r2SCAN run on Sr3Ir4Sn4 (I-42m), neutral Sn-on-Sr antisite, 33-atom cell finished: density of electronic states g(E) within roughly 0.4 eV on either side of the Fermi level = 0.460 states/eV per atom
r2SCAN run on γ-TiAl (P4/mmm), Mo substituting for Al, 1 in 16 finished: density of electronic states g(E) within roughly 0.4 eV on either side of the Fermi level = 0.801 states/eV per atom
PBEsol run on Co2FeNi4Pd (P-4m2) finished: density of electronic states g(E) within roughly 0.4 eV on either side of the Fermi level = 1.137 states/eV per atom, spin polarization P close to the Fermi level = -57.39 %, maximum local spin moment = 2.670 μB
r2SCAN run on WPd12In3 (P4/mmm), neutral Pd vacancy (site 2 of 5), 32-atom cell finished: density of electronic states g(E) within roughly 0.4 eV on either side of the Fermi level = 0.447 states/eV per atom
r2SCAN run on CGe5Sn6 (P1), Bi-on-Sn substitution (Bi_Sn) (site 6 of 6), sublattice concentration 1/12 finished: density of electronic states g(E) within roughly 0.4 eV on either side of the Fermi level = 0.188 states/eV per atom
r2SCAN run on CuGa2PtSr (Cmme), Sn-on-Ga substitution (Sn_Ga) (5-fold site), sublattice concentration 1/12 finished: density of electronic states g(E) within roughly 0.4 eV on either side of the Fermi level = 0.449 states/eV per atom
PBEsol run on InMnPd6 (P4/mmm), Tl-on-In substitution (Tl_In), sublattice concentration 1/4 finished: density of electronic states g(E) within roughly 0.4 eV on either side of the Fermi level = 0.852 states/eV per atom, spin polarization P close to the Fermi level = 7.99 %, total spin magnetic moment of the cell = 16.89 μB, maximum local spin moment = 3.831 μB
PBEsol run on AgCrTi2 (P4/mmm) finished: density of electronic states g(E) within roughly 0.4 eV on either side of the Fermi level = 0.933 states/eV per atom, VRH shear modulus G = 36.09 GPa, aggregate Young's modulus Y (VRH) = 99.79 GPa, c11 = 238.1 GPa, c12 = 93.81 GPa, c13 = 119.0 GPa